First-principles data

DFT (r2SCAN) gives Ti11Si5 (I422) an average volume per atom of 15.6 Å³/atom.
r2SCAN+U predicts that GaNi3Bi7SiO24 (P2/c) has an average volume per atom of 12.0 Å³/atom.